NaCa6Ni3O12 (space group C2) / r²SCANh / computed least direct gap: 1.82 eV / density: 4.22 g/cm³ / energy above competing phases: 12 meV/atom
Ti5MnSb3 (space group P63/mcm), (0001) surface / r²SCAN / work function: 3.42 eV
Hg2SnSiAs4 (space group I-4), (100) surface / r²SCAN+rVV10 / surface energy: 0.72 J/m²
Mo4C (space group Pmn2_1) / r²SCAN / net moment: 0.00 μB per atom
CsBa3PbBi (space group Pmc2_1) / r²SCAN+rVV10 / density: 5.77 g/cm³ / energy above competing phases: 31 meV/atom / cohesive energy: 2.99 eV/atom
NiAl3O6 (space group P1), j: 0.1, double counting: following, bands: r2scan, kelvin: 600 / r²SCAN+DMFT at 600 K with J = 0.1 eV, paramagnetic / paramagnet's largest lasting local moment along one axis by DMFT: 0.79 μB / largest instantaneous local moment along one axis by DMFT: 1.16 μB
ClF·HF (space group P2_1) / rev-vdW-DF2 / density: 2.12 g/cm³ / energy above competing phases: 38 meV/atom
Sn4C (space group P-3m1) / r²SCAN / energy above competing phases: 65 meV/atom / cohesive energy: 4.07 eV/atom / states at Fermi level: 0.12 per eV per atom
SrC3 (space group C2/m) / PET-MAD, harmonic, on a structure that the potential relaxed and DFT didn't / lowest optical phonon at Γ (negative if imaginary) by a learned potential: 45 cm⁻¹ / highest phonon at Γ without the LO shift by a learned potential: 1882 cm⁻¹ / lowest phonon among the waves that double the cell (negative if imaginary) by a learned potential: 23 cm⁻¹ / most imaginary phonon (negative, or 0 if there is none) by a learned potential: 0 cm⁻¹ / top of the phonon spectrum by a learned potential: 1889 cm⁻¹ / mean phonon frequency by a learned potential: 497 cm⁻¹
PdCu2Sb2 (space group P1) / r²SCAN+rVV10 / net moment: 0.00 μB per atom
Y2Be2ZrO7 (space group P-42_1m) / HSE / computed least direct gap: 5.88 eV / computed band gap with spin-orbit coupling: 5.69 eV
GaAlTe2 (space group Cmc21) / r²SCANh / volume: 32.7 Å³ per atom
La8Fe4Ti4As3N12S (space group P4mm) / r²SCAN / net moment: 0.00 μB per atom
Mg19SiN10S2 (space group P63/mmc), (10-10) surface / r²SCAN / surface energy: 1.19 J/m²
GaGe3N5 (space group Pm), no spin / r²SCAN / volume: 12.1 Å³ per atom
Ti5Sn (space group P-3m1) / DFT-LDA / energy of formation: -0.12 eV per atom